Task: estimate the DFT-LDA result for PtNp [Cmcm] (biaxial ε_∥ = +2%, (001) plane).
Answer: DOS within ~0.2 eV of E_F 4.049 states/eV per atom, Fermi velocity averaged over the Fermi surface 0.963 10⁵ m/s, spin polarization near the Fermi level 83.56 % and largest on-site spin moment 3.390 μ_B